r2SCAN+U predicts that monoclinic VMnO3 in Cc has a largest atomic moment of 4.06 μB, a magnetisation of 0.00 T and a lead of parallel spins over the best other order of -8 meV per magnetic atom.
DFT-r2SCAN gives tetragonal FePbRa2O6 in P4mm a largest atomic moment of 2.74 μB, a magnetisation of 0.00 T, a size of the spin polarisation at Fermi level of 0.0 % and a lead of parallel spins over the best other order of -49 meV per magnetic atom.
r2SCAN+U predicts that BaFeSiO4 in Pm has a largest atomic moment of 3.25 μB, a magnetisation of 0.00 T and a lead of parallel spins over the best other order of -38 meV per magnetic atom.
r2SCAN+rVV10 gives rhombohedral EuLi4Sb2 in R-3m (remark: the magnetic order is undecided) a largest atomic moment of 6.92 μB, a magnetisation of 0.52 T, a size of the spin polarisation at Fermi level of 100 % and a lead of parallel spins over the best other order of 2 meV per magnetic atom.